DFT results

An O atom (bonded to 2 In and 2 Ga at 1.88 to 2.35 Å) in amorphous InGaZnO4 (cooled at 270 K/ps) (defect-free, quenched sample 6) was studied in LAK on r2SCAN geometries (remark: such values missed their lab check; a learned potential made the glass), where its ¹⁷O C_Q equals 3.25 MHz.